crystal; space group; theory; remark; result
As8 Br1 In23 Mn1 Se23; Cm; r²SCAN+rVV10; the magnetic order is undecided; "maximum local magnetic moment 4.30 μ_B; saturation magnetisation μ_0M_s 0.04 T; lowest energy among non-FM spin configurations, referenced to FM 0.0 meV per magnetic atom"
La2 Mn2 O3 Se2; I4/mmm; HSE06; -; net magnetization 0.00 μB/atom
H2 K7 La5 O10; R-3m; r2SCAN; -; "rigidity modulus 32 GPa; E 82 GPa"
Cd1 Na2 Se4 Ti1; Pc; r²SCAN+rVV10; -; atomic volume 29.0 Å^3/atom